Task: estimate the optB88-vdW result for Sc5Al3N8 (P2/m) (Pm order with 54% unlike pairs) (remark: doubtful: it includes the strain energy of another functional's geometry).
Answer: energy of formation -1.81 eV/atom

Q: What does LDA give for HfTi2CrN4 (#10)?
A: The energy of formation is -1.78 eV/atom.

Q: What does r²SCAN give for sodium tellurate (#70) (remark: doubtful: it includes the strain energy of another functional's geometry)?
A: The energy of formation is -1.51 eV/atom.
Experimentally, Na2TeO4 (phase not stated) has a formation enthalpy of -313 kcal/mol (298 K).

Q: What does r²SCAN give for Y4Sb2Te3 (#215) (remark: doubtful: it includes the strain energy of another functional's geometry)?
A: The energy of formation is -0.97 eV/atom.

Q: What does SCAN give for NbWCN (Pmma) (remark: doubtful: it includes the strain energy of another functional's geometry)?
A: The energy of formation is -0.45 eV/atom.

Task: estimate the LDA result for RhCo (#12) (remark: doubtful: it includes the strain energy of another functional's geometry).
Answer: energy of formation 0.13 eV/atom

Q: What does PBE give for Ba3HfTi2O9 (P4mm)?
A: The energy of formation is -3.16 eV/atom.

Q: What does rVV10 give for ZnGeO2 (#129)?
A: The energy of formation is -1.16 eV/atom.